[r2SCAN+SOC] Pt4CoAl5 in P4/mmm: net magnetic moment μ = 0.09 μB/atom
[AM05] Ba2PtNiO6 in R-3, at the lattice parameters of Sr2PtNiO6: net magnetic moment μ = 0.17 μB/atom
[r2SCAN+rVV10] Co6In5Al in Cmmm: net magnetic moment μ = 0.37 μB/atom
[MVS] IrCr2SbO8 in Cmmm, at the lattice parameters of IrCr2BiO8 (remark: doubtful): net magnetic moment μ = 0.33 μB/atom
[DFT-LDA] RuIr2Ge in Fm-3m: net magnetic moment μ = 0.33 μB/atom
[DFT (PBEsol)] FeIr4In3 in P4/mmm, -2.4% biaxial strain in the (001) plane: net magnetic moment μ = 0.49 μB/atom
[rev-vdW-DF2+U] Gd3Si2 in P4/mbm: net magnetic moment μ = 4.49 μB/atom
[HSE06 hybrid DFT] HfMnPd6 in P4/mmm: net magnetic moment μ = 0.59 μB/atom